Computed values

r2SCAN+rVV10 predicts that ZnGaSe₂ (Cmc2₁) (spin-unpolarized) has a cell volume per atom of 24 Å^3/atom.
r2SCAN+U predicts that Ni3IrO5 (Pmn21) has a site magnetic moment (max.) of 1.65 Bohr magnetons, a μ_0M_s of 0.00 T, an absolute spin polarisation at the Fermi level of 0.00 % and a ferromagnetic stabilization energy relative to the lowest competing magnetic order of -97 meV per magnetic atom.
DFT (r2SCAN) predicts that Ba₂LaAg₂ (P2₁/m) has a site magnetic moment (max.) of 0.36 Bohr magnetons, a μ_0M_s of 0.00 T, an absolute spin polarisation at the Fermi level of 0.00 % and a ferromagnetic stabilization energy relative to the lowest competing magnetic order of -123 meV per magnetic atom.
DFT (r2SCAN) gives Hf2Cu7 (C2/m) (no spin) a cell volume per atom of 14 Å^3/atom.
hybrid DFT (HSE06) gives Zn₂AsI (I4̄2d) an E_f of -0.4 eV atom⁻¹.
DFT (r2SCAN) predicts that CuCd₂AuS₄ (Cmmm) has an E_f of -0.4 eV atom⁻¹.
r2SCAN+U gives FeGaRh₂O₆ (P6̄m2) a total magnetic moment per atom of 0.0 μB/atom.
r2SCAN+U predicts that NaCoTaO₄ (P1) has a theoretical E_gap of 2.5 eV.
r2SCAN+U gives Co₂MnSiO₆ (P2/c) a theoretical minimum direct band gap of 0.72 eV.
r2SCAN+U+rVV10 predicts that CoSnO4 (Cmcm) has a volumetric mass density of 5.28 g/cm³ and an E_compound − E_competing phases of 311 meV atom⁻¹.
DFT (r2SCAN) gives Fe₃Pt₄Cu (P4/mmm) a total magnetic moment per atom of 1.4 μB/atom.
DFT (r2SCAN) gives WMo₂C₃ (P6̄2m) an E_f of -0.2 eV atom⁻¹.
DFT (r2SCAN) predicts that AuGeNbO₅ (P3) has a total magnetic moment per atom of 0.0 μB/atom.
r2SCAN+U predicts that ZnNiFe₄O₈ (F4̄3m) has a volumetric mass density of 5.23 g/cm³ and an E_compound − E_competing phases of 61 meV atom⁻¹. Experimentally, Zn0.5Ni0.5Fe2O4 (alloy, spinel, Fd-3m) has a density of 5.35 g/cm³ (ceramic, 298 K, X-ray density, X-ray diffraction).
DFT (r2SCAN) gives Ba₂ZnZrS₅ (Pnma) a cell volume per atom of 25 Å^3/atom.
DFT (r2SCAN) gives Tl₂Ca₂O₅ (Cmc2₁) an electronic part of the relative permittivity at the r²SCAN level of 5.00.